Within PBEsol ΔSCF on r2SCAN+rVV10 geometries, a Xe atom (no bond to the surface) of reacted XeF2 (split into Xe (with no bond to the surface) and 2 × F (on Hf)) on amorphous HfO2 with a surface fluorine density of 6.7 nm⁻² (at a coverage of 0.84/nm²) (remark: not checked against measurements; one small patch, and a learned potential made the glass; the surface is metastable, as it has a lower form; other products may be lower) is found to have a Xe 3d5/2 CLS relative to Xe coordinated to 2 F in an isolated XeF2 molecule of -4.35 eV.